DFT results

crystal	symmetry	system	theory	strain normal to the (11-20) plane [%]
Ru9Al	P-6m2, No. 187	-0.5% equibiaxial strain in (11-20)	r2SCAN meta-GGA	0.352
GeSi7C2	R3m	-1% biaxial strain in the (11-20) plane	r2SCAN meta-GGA	0.550
hexagonal MoTe2	-	+0.75% equibiaxial strain in (11-20)	r²SCAN+rVV10	-0.243
Ti4InN2S	P-6m2, No. 187	-1.2% equibiaxial strain in (11-20)	r2SCAN meta-GGA	0.802
ε-W2C	-	-1% equibiaxial strain in (11-20)	r2SCAN meta-GGA	0.894
Eu3HgSTe3	R3m, No. 160	+1% equibiaxial strain in (11-20)	DFT (PBEsol)	-0.964
RhCo7	P-6m2	+1.2% biaxial strain in the (11-20) plane	r2SCAN meta-GGA	-1.155
BaCd2P2	P-3m1, No. 164	+1.5% equibiaxial strain in (11-20)	r2SCAN meta-GGA	-0.836